Simulation summary

- the gas-phase dissociative electron attachment e⁻ + CBrI → CI⁻ + Br: ωB97M-V//ωB97X-D3(BJ) (remark: not checked against measurements) thermodynamic threshold energy at 0 K 0.92 eV
- the gas-phase ion-pair formation e⁻ + Hf(OMe) → Hf⁺ + OCH3⁻ + e⁻: B2GP-PLYP-D3(BJ)//ωB97X-D3(BJ) (remark: not checked against measurements; an atom's spin-orbit lowering may be too small) thermodynamic threshold energy at 0 K 10.30 eV
- gas-phase ion-pair formation e⁻ + SnCl4(PMe3) → SnCl3(PMe3)⁺ + Cl⁻ + e⁻: B2GP-PLYP-D3(BJ)//ωB97X-D3(BJ) (remark: not checked against measurements) thermodynamic threshold energy at 0 K 6.05 eV
- gas-phase dissociative ionization e⁻ + Ir(acac) → Ir⁺ + acac + 2 e⁻, acac: acetylacetonato: r2SCAN-D4//ωB97X-D3(BJ) (remark: not checked against measurements; includes a large, rough spin-orbit shift; a ground state's spin is unsure) thermodynamic threshold energy at 0 K 12.27 eV